First-principles data

Ta(CH₃)₃Cl₂ adsorbate on the Al termination of Al₃Ta(110) with an existing CH₃CH(CH₂)CH₃ adlayer (3.6 CH₃CH(CH₂)CH₃ nm⁻²), 1.4 nm² cell; optB88-vdW//rev-vdW-DF2 (remark: the same calculation in rev-vdW-DF2 missed its lab check on clean surfaces; it binds differently on the clean surface); ΔE_ads relative to the clean surface (positive = weaker adsorption): -0.03 eV
CO₂ adsorbed at 9.6 CO nm⁻² precoverage on the Si-terminated tetragonal WSi₂(112) surface, 1.24 nm² cell; optB88-vdW//rev-vdW-DF2 (remark: the same calculation in rev-vdW-DF2 missed its lab check on clean surfaces; the surface itself rearranges; the layer rearranges into a lower form than its reference; an adsorbed state may be short-lived; the layer has a lower arrangement that the search missed; the search may have missed a lower arrangement of the layer; may include a further rebuilding of the surface; the layer is metastable; it binds differently on the clean surface); ΔE_ads relative to the clean surface (positive = weaker adsorption): 1.53 eV
CH3OH adsorbed on Ru(0001) precovered with 1.3 hfac per nm², 1.59 nm² cell, hfac: hexafluoroacetylacetonate; optB88-vdW//rev-vdW-DF2 (remark: the same calculation in rev-vdW-DF2 missed its lab check on clean surfaces; the clean surface's cell may differ in width); ΔE_ads relative to the clean surface (positive = weaker adsorption): -0.46 eV
SiH₂I₂ adsorbed on the Co/Si-terminated (100) surface of CoSi precovered with 1.3 iPr-amd per nm², 1.56 nm² cell, iPr-amd: N,N'-diisopropylacetamidinate; rev-vdW-DF2 (remark: this method missed its lab check on clean surfaces; an adsorbate has partly split; an adsorbed state may be short-lived; it may split as it lands; the clean surface's cell may differ in width); ΔE_ads relative to the clean surface (positive = weaker adsorption): 0.40 eV
BH₂ adsorbed on the Ir(111) surface with 1.9 preadsorbed acetylacetonate ligands per nm², 1.61 nm² cell, acac: acetylacetonate; optB88-vdW//rev-vdW-DF2 (remark: the same calculation in rev-vdW-DF2 missed its lab check on clean surfaces; the clean surface's cell may differ in width); ΔE_ads relative to the clean surface (positive = weaker adsorption): 0.09 eV
SiH₃N(CH₃)₂/iPr-dad-covered CoSi₂(111) (Si-terminated, 0.7 iPr-dad/nm²), 1.49 nm² cell, iPr-dad: 1,4-diisopropyl-1,4-diazabutadiene; RPBE//rev-vdW-DF2 (remark: the same calculation in rev-vdW-DF2 missed its lab check on clean surfaces; it may split as it lands; the clean surface's cell may differ in width); ΔE_ads relative to the clean surface (positive = weaker adsorption): 0.20 eV
atomic H adsorbed on Al-terminated RuAl(100) precovered with 3.1 (Cp) per nm², 1.61 nm² cell; rev-vdW-DF2 (remark: this method missed its lab check on clean surfaces; the clean surface's cell may differ in width); ΔE_ads relative to the clean surface (positive = weaker adsorption): -0.11 eV
Al(CH₃)₂Cl adsorbate on Al/Ni-terminated NiAl(110) with a preadsorbed Me-amd density of 3.0 nm⁻², 1.64 nm² cell, Me-amd: N,N'-dimethylacetamidinate; optB88-vdW//rev-vdW-DF2 (remark: the same calculation in rev-vdW-DF2 missed its lab check on clean surfaces; the clean surface's cell may differ in width; it binds differently on the clean surface); ΔE_ads relative to the clean surface (positive = weaker adsorption): 0.58 eV
AlH₃(N(CH₃)₃) adsorbed on RhAl(110) terminated by both Al and Rh, precovered with 3.0 CH₂CHCH₂ per square nanometre, 1.01 nm² cell; RPBE//rev-vdW-DF2 (remark: the same calculation in rev-vdW-DF2 missed its lab check on clean surfaces; it may split as it lands); ΔE_ads relative to the clean surface (positive = weaker adsorption): 1.23 eV
NbCl₅ on Si-precovered (13.7 nm⁻²), Si-terminated NbSi₂(101̄2), 1.53 nm² cell; rev-vdW-DF2 (remark: this method missed its lab check on clean surfaces; a ligand has nearly left the adsorbed molecule; it may split as it lands; the layer has a lower arrangement that the search missed; the clean surface was searched harder than the layer); ΔE_ads relative to the clean surface (positive = weaker adsorption): 1.07 eV
adsorbed CH₃OH on Rh(211) (cyclopentadienyl precoverage 1.7 nm⁻²), 1.78 nm² cell; RPBE//rev-vdW-DF2 (remark: the same calculation in rev-vdW-DF2 missed its lab check on clean surfaces; the search may have missed a lower arrangement of the layer; the clean surface's cell may differ in width); ΔE_ads relative to the clean surface (positive = weaker adsorption): 0.25 eV
Si-terminated tetragonal MoSi₂(112) with 1.8 C₆H₆ per nm² preadsorbed plus adsorbed atomic Cl, 1.65 nm² cell; RPBE//rev-vdW-DF2 (remark: the same calculation in rev-vdW-DF2 missed its lab check on clean surfaces; an adsorbed state may be short-lived; the clean surface's cell may differ in width); ΔE_ads relative to the clean surface (positive = weaker adsorption): 0.17 eV
MoH2Cp2 adsorbed on Mo(110) precovered with 4.6 NH per nm², 1.75 nm² cell; RPBE//rev-vdW-DF2 (remark: the same calculation in rev-vdW-DF2 missed its lab check on clean surfaces; an adsorbate's ring lies on the surface, and has nearly left its metal; an adsorbed state may be short-lived; it may split as it lands); ΔE_ads relative to the clean surface (positive = weaker adsorption): 0.68 eV
adsorbed Al(C₂H₅)₃ on the Al-terminated (001) surface of θ-CuAl₂ with a hexafluoroacetylacetonate (hfac) precoverage of 2.2 per nm², 1.83 nm² cell, hfac: hexafluoroacetylacetonate; r2SCAN+rVV10//rev-vdW-DF2 (remark: the same calculation in rev-vdW-DF2 missed its lab check on clean surfaces; the layer rearranges into a lower form than its reference; the search may have missed a lower arrangement of the layer; the clean surface's cell may differ in width; it binds differently on the clean surface); ΔE_ads relative to the clean surface (positive = weaker adsorption): 0.58 eV
SiH3SiHSiH3 adsorbed on Si-terminated IrSi(011) (axes b < a < c) precovered with 2.5 CH2CHCH2 per nm², 1.57 nm² cell; r2SCAN+rVV10//rev-vdW-DF2 (remark: the same calculation in rev-vdW-DF2 missed its lab check on clean surfaces; the layer rearranges into a higher form than its reference, and a lower one may exist; an adsorbate has partly split; an adsorbed state may be short-lived); ΔE_ads relative to the clean surface (positive = weaker adsorption): 1.28 eV
SiH3SiH2 adsorbed on Ni-terminated δ-Ni2Si(100) (axes b < a < c) precovered with 5.7 Cl per nm², 1.05 nm² cell; rev-vdW-DF2 (remark: this method missed its lab check on clean surfaces; the layer rearranges into a higher form than its reference, and a lower one may exist; an adsorbate has partly split; a bond is so stretched that an adsorbate may be little more than its pieces); ΔE_ads relative to the clean surface (positive = weaker adsorption): 1.09 eV